First-principles data

low-density amorphous structure of InGaZnO<sub>4</sub> at 4.75 grams per cubic centimetre, Zn atom (neighbours O at 1.89, 1.93 and 2.01 Å; H at 1.72 Å; nearest metal Ga at 2.90 Å; 1.72 Å from the defect) at interstitial H (charge -1; as H on metal; nearest metals Zn at 1.7 Å, In at 2.2 Å, In at 2.2 Å, Ga at 2.9 Å and In at 3.3 Å) by r2SCAN (remark: not checked against measurements; a learned potential made the glass; usually not the lowest form at this charge; includes a lasting rearrangement of the glass; without the cell's charged background, about 0.2 eV higher per unit of positive charge; with the core hole its sign may differ) -> initial-state Zn 1s binding-energy shift (relative to its element's mean in the defect-free film) -0.20 eV, initial-state Zn 1s binding-energy shift (relative to the same atom without the defect) -0.38 eV